At the transition-state theory on RPBE//r²SCAN+rVV10 level, the reaction O-Ti(OiPr)3* + H2O → O-Ti(OH)(OiPr)2* + iPrOH (co-reactant's ligand exchange; following O-H* + Ti(OiPr)4 → O-Ti(OiPr)3* + iPrOH; the grafted Ti is bonded to two O and one OH of the surface) on a-Ta2O5 surface, OH coverage 4.7 nm⁻² (1.27 nm² surface cell) (remark: r2SCAN+rVV10 missed its lab check on barriers; one patch of a glass that a learned potential made; the barrier may be largely the molecule's release from another site) shows a log10 of the rate of crossing the barrier in s⁻¹ (from the gas at 1 Torr, per free site, 100 °C) of -0.4, a log10 of the rate of crossing the barrier in s⁻¹ (from the gas at 1 Torr, per free site, 200 °C) of 0.1, a log10 of the rate of crossing the barrier in s⁻¹ (from the gas at 1 Torr, per free site, 300 °C) of 0.4 and a log10 of the rate of crossing the barrier in s⁻¹ (from the gas at 1 Torr, per free site, 400 °C) of 0.7.
At the HSE level, Sb on the Y site (Sb_Y) in cubic yttrium(III) oxide (space group Ia-3) (6-fold O-coordinated Y site, mean distance 2.28 Å, total magnetic moment 0 μB for q = -2 and 1 μB for q = -3) (remark: it has rearranged away from the named sites; one charge is never the lowest (negative U); from an extrapolated curve; such values missed their lab check) shows a relaxation energy (charge -3, from the geometry of charge -2) of 1.75 eV.
At the RPBE level, Cd substituting for Al at the Σ7 (321)[-111] symmetric tilt grain boundary in fcc Al (1 Cd atom per 0.30 nm² of GB, loaded normal to the GB at 0 K, lateral dimensions fixed, 52-site bicrystal, minimum width 4.9 Å, GB spacing 14 Å, strain relative to the clean bicrystal length, tension positive) shows a normal stress (at 0% strain) of -1.0 GPa, a normal stress (at 3% strain) of 1.9 GPa, a normal stress (at 6% strain) of 3.8 GPa, a normal stress (at 9% strain) of 5.0 GPa, a normal stress (at 12% strain) of 5.0 GPa and a normal stress (at 15% strain) of 5.9 GPa.
At the harmonic transition-state theory on RPBE//rev-vdW-DF2 level, the reaction MoF6* + SiI3* → MoF5* + SiFI3* on Si-terminated hexagonal MoSi2(10-11) (remark: the surface itself rearranges; a much lower path may exist; only an estimate, as no saddle converged; further bonds break past the saddle) shows a log10 of the backward rate constant in s⁻¹ (300 °C, per site at unit coverages) of -0.6.